DFT results

formula; case; theory; remark; activation enthalpy at 298 K (from separated reactants, singlet path) [kJ/mol]
the gas-phase oxygen transfer Pt(acac)2 + N2O → PtO(acac)2 + N2; acac: acetylacetonate; r2SCAN-D4//ωB97X-D3(BJ); "the same calculation in ωB97M-V missed its lab check on activation energies; a far lower saddle may exist"; 171.9